Simulation summary

compound, symmetry, functional, density of states N(E) averaged over approximately E_F ± 0.4 eV [states/eV per atom]
Al2NP, "R-3m, #166", SCAN, 0.168